First-principles data

Task: estimate the r2SCAN meta-GGA result for half-Heusler ZrIrAs (F-43m).
Answer: V/N 19.2 Å^3/atom

Task: estimate the HSE06 hybrid DFT result for CuAu-type CuInS2 (+3% biaxial strain in the (110) plane, other dimensions held).
Answer: average nearest-neighbor distance 2.431 Å, d_min(In–first shell) 2.514 Å and longest In–neighbour distance in the first coordination sphere 2.514 Å

Task: estimate the PET-MAD-S 1.6 (machine-learned potential) result for Y2AuCu (Amm2).
Answer: formation enthalpy -0.61 eV/atom

Task: estimate the EV93 result for BaZnOTe (Cmcm).
Answer: calculated VBM–CBM gap 2.03 eV

Task: estimate the PET-OMAD-S (machine-learned potential) result for ZnInGaSnN4 (Pm).
Answer: V/N 13.4 Å^3/atom

Task: estimate the BEEF-vdW result for ordered Mg0.75Hg0.25O (P-6m2) (remark: without LO-TO splitting).
Answer: top zone-centre optical mode 542 cm^-1

Q: What does MACE-MPA-0 (machine-learned potential) give for VCoSb (F-43m) (at 2.5 GPa)?
A: The V/N is 16.1 Å^3/atom.

Q: What does r2SCAN meta-GGA give for Mn2PtB2 (Cmmm)?
A: The formation enthalpy is -0.44 eV/atom.